First-principles data

Compound; Space group; Theory; Volume per atom [A^3/atom]
barium tungsten molybdenum oxide Ba2WMoO8; I-4, tetragonal; DFT (r2SCAN); 17